DFT results

optB86b-vdW run on NaScRu2O6 (space group #121) (remark: doubtful: it includes the strain energy of another functional's geometry) finished: enthalpy of formation = -1.78 eV/atom